## Mo$_{2}$AgTe$_{4}$ (Fd$\bar{3}$m), constrained to the Cr$_{2}$AgTe$_{4}$ lattice
DFT (PBEsol) results
computed band gap: 0.00 eV

## ordered Ta$_{0.5}$Nb$_{0.5}$N (C2)
DFT (PBE) results
computed band gap: 0.00 eV